Simulation summary

RuWCo2 (P2/m), 4 + 4 superlattice
functional: PBEsol
average distance between Ru and its 12 nearest neighbours: 2.574 angstrom
average distance between W and its 12 nearest neighbours: 2.611 angstrom